Simulation summary

* CdSn5O6, 2D slab, on the lattice of MgSn5O6: DFT-PBE (remark: doubtful) VBM depth below vacuum 4.6 eV
* Bi3SbTe6, 2D slab: DFT-r2SCAN (remark: doubtful) VBM depth below vacuum 5.5 eV
* ZrPtS2Se2, 2D slab, +1.5% uniaxial strain in its plane, at right angles to a shortest lattice vector: HSE06@PBE (remark: doubtful) VBM depth below vacuum 5.8 eV
* WSTe, sheet: HSE06+D3(BJ) (remark: doubtful) VBM depth below vacuum 5.6 eV
* HfS2, 2D slab: DFT-PBE VBM depth below vacuum 6.4 eV
* GeSSe, sheet, on the lattice of SnSSe: DFT-PBE (remark: doubtful) VBM depth below vacuum 6.8 eV
* GeBi2Te4, sheet, +1% biaxial strain in its plane: DFT-PBE VBM depth below vacuum 5.2 eV
* Ga2SeS, 2D slab, +0.5% biaxial strain in its plane: DFT-PBE (remark: doubtful) VBM depth below vacuum 6.1 eV
* BiSb3S6, sheet, +2% uniaxial strain in its plane, at right angles to a shortest lattice vector: PBE0@PBE (remark: doubtful) VBM depth below vacuum 6.3 eV
* HAlO2, 2D slab: r²SCAN+D4 VBM depth below vacuum 6.1 eV
* Sn2Ge2SeTe3, 2D slab, +0.8% biaxial strain in its plane: DFT (LDA) (remark: doubtful) VBM depth below vacuum 4.3 eV
* MoS2, 2D slab: optB86b-vdW VBM depth below vacuum 6.1 eV
* AlPN2, 2D slab, -0.8% biaxial strain in its plane: DFT-PBE VBM depth below vacuum 6.1 eV
* HgCl2, 2D slab, on the lattice of CdCl2: DFT (LDA) VBM depth below vacuum 7.5 eV
* Sn2BiNbO6, sheet, +3.2% biaxial strain in its plane: BLYP VBM depth below vacuum 5.3 eV
* Al2NCl, sheet, +0.75% biaxial strain in its plane: HSE06+D3(BJ) VBM depth below vacuum 6.0 eV